La3Pd [Pnma]; r2SCAN meta-GGA; mean Bader charge (La): 0.62 e; mean Bader charge (Pd): -1.85 e
K₃SbSe₃S [R3c]; r2SCAN+rVV10; mean Bader charge (K): 0.81 e; mean Bader charge (Sb): 1.30 e; mean Bader charge (Se): -0.91 e; mean Bader charge (S): -1.00 e
La₆GaTe₅ [C2/m]; r2SCAN+rVV10; mean Bader charge (La): 1.50 e; mean Bader charge (Ga): -1.95 e; mean Bader charge (Te): -1.41 e
CsRbPuBr₆ [Cc]; r2SCAN+U; mean Bader charge (Cs): 0.87 e; mean Bader charge (Rb): 0.89 e; mean Bader charge (Pu): 2.10 e; mean Bader charge (Br): -0.64 e
FeRh₄Zn₂Si [P4/mmm]; r2SCAN meta-GGA; mean Bader charge (Fe): 0.75 e; mean Bader charge (Rh): -0.62 e; mean Bader charge (Zn): 0.49 e; mean Bader charge (Si): 0.77 e
Ag2RuBr4F2 [C2/m]; r2SCAN+rVV10; mean Bader charge (Ag): 0.57 e; mean Bader charge (Ru): 1.50 e; mean Bader charge (Br): -0.35 e; mean Bader charge (F): -0.62 e
Na₆BaI₈ [Fm3̄m]; r2SCAN+rVV10; mean Bader charge (Na): 0.87 e; mean Bader charge (Ba): 1.46 e; mean Bader charge (I): -0.84 e
YCuGe₂ [P2₁/m]; r2SCAN meta-GGA; mean Bader charge (Y): 1.68 e; mean Bader charge (Cu): -0.24 e; mean Bader charge (Ge): -0.72 e
LaCu₂Al₂ [I4/mmm]; r2SCAN meta-GGA; mean Bader charge (La): 1.51 e; mean Bader charge (Cu): -1.70 e; mean Bader charge (Al): 0.94 e
MoCrNi₆ [Fmmm]; r2SCAN meta-GGA; mean Bader charge (Mo): 0.57 e; mean Bader charge (Cr): 0.76 e; mean Bader charge (Ni): -0.22 e
C5H4ClNO2 [P21/c]; r2SCAN+rVV10; mean Bader charge (C): 0.35 e; mean Bader charge (H): 0.25 e; mean Bader charge (O): -0.96 e; mean Bader charge (N): -0.66 e; mean Bader charge (Cl): -0.16 e
Ag₂ZnGa₆ [C2/m]; r2SCAN meta-GGA; mean Bader charge (Ag): -0.17 e; mean Bader charge (Zn): 0.16 e; mean Bader charge (Ga): 0.03 e
YbCd₂ [P6₃/mmc]; r2SCAN meta-GGA; mean Bader charge (Yb): 1.23 e; mean Bader charge (Cd): -0.62 e
PtAg₂Au₅ [Pbam]; r2SCAN meta-GGA; mean Bader charge (Pt): -0.21 e; mean Bader charge (Ag): 0.31 e; mean Bader charge (Au): -0.08 e
AgTaF6 [R-3]; r2SCAN meta-GGA; mean Bader charge (Ag): 0.87 e; mean Bader charge (Ta): 3.29 e; mean Bader charge (F): -0.69 e
NaSbO₂F₂ [P2₁/c]; r2SCAN meta-GGA; mean Bader charge (Na): 0.91 e; mean Bader charge (Sb): 3.21 e; mean Bader charge (O): -1.28 e; mean Bader charge (F): -0.78 e
TlBaNbS4 [Pnma]; r2SCAN+rVV10; mean Bader charge (Tl): 0.67 e; mean Bader charge (Ba): 1.53 e; mean Bader charge (Nb): 1.91 e; mean Bader charge (S): -1.03 e
Mg2MnTi3S8 [R-3m]; r2SCAN meta-GGA; mean Bader charge (Mg): 1.68 e; mean Bader charge (Mn): 1.32 e; mean Bader charge (Ti): 1.81 e; mean Bader charge (S): -1.26 e
C₄H₈CuO₆ [P1̄]; r2SCAN+rVV10; mean Bader charge (Cu): 1.21 e; mean Bader charge (H): 0.35 e; mean Bader charge (C): 0.84 e; mean Bader charge (O): -1.23 e
AgGa3 [Pmm2]; r2SCAN meta-GGA; mean Bader charge (Ag): -0.17 e; mean Bader charge (Ga): 0.06 e
Y₄MgS₇ [Cm]; r2SCAN meta-GGA; mean Bader charge (Y): 2.04 e; mean Bader charge (Mg): 1.71 e; mean Bader charge (S): -1.41 e
Cs2RbKF4 [P2/m]; r2SCAN meta-GGA; mean Bader charge (Cs): 0.89 e; mean Bader charge (Rb): 0.88 e; mean Bader charge (K): 0.88 e; mean Bader charge (F): -0.88 e
Sc₂MgCo₉ [R3̄m]; r2SCAN meta-GGA; mean Bader charge (Sc): 1.50 e; mean Bader charge (Mg): 1.60 e; mean Bader charge (Co): -0.51 e
pentacopper silicide [Cm]; r2SCAN meta-GGA; mean Bader charge (Cu): -0.01 e; mean Bader charge (Si): 0.06 e
KLiPbS₂ [C2/m]; r2SCAN+rVV10; mean Bader charge (K): 0.81 e; mean Bader charge (Li): 0.87 e; mean Bader charge (Pb): 0.89 e; mean Bader charge (S): -1.28 e
K₂Cr₂HAsO₁₀ [P3₂]; r2SCAN meta-GGA; mean Bader charge (K): 0.90 e; mean Bader charge (Cr): 2.17 e; mean Bader charge (H): 0.67 e; mean Bader charge (As): 2.84 e; mean Bader charge (O): -0.97 e
TlBe₂VF₈ [R3̄]; r2SCAN+U; mean Bader charge (Tl): 0.92 e; mean Bader charge (Be): 1.78 e; mean Bader charge (V): 2.17 e; mean Bader charge (F): -0.83 e
CaAuZn [Imm2]; r2SCAN meta-GGA; mean Bader charge (Ca): 1.42 e; mean Bader charge (Au): -1.30 e; mean Bader charge (Zn): -0.12 e
FePd4Cu3 [P4/mmm]; r2SCAN meta-GGA; mean Bader charge (Fe): 0.82 e; mean Bader charge (Pd): -0.36 e; mean Bader charge (Cu): 0.21 e
Sr3CrP3 [Cmce]; r2SCAN+rVV10; mean Bader charge (Sr): 1.42 e; mean Bader charge (Cr): 0.90 e; mean Bader charge (P): -1.72 e
Sc₄SnN₂S [P6̄m2]; r2SCAN meta-GGA; mean Bader charge (Sc): 1.66 e; mean Bader charge (Sn): -1.15 e; mean Bader charge (N): -2.02 e; mean Bader charge (S): -1.43 e
SrRu2GeP [I4mm]; r2SCAN meta-GGA; mean Bader charge (Sr): 1.40 e; mean Bader charge (Ru): -0.35 e; mean Bader charge (Ge): -0.16 e; mean Bader charge (P): -0.55 e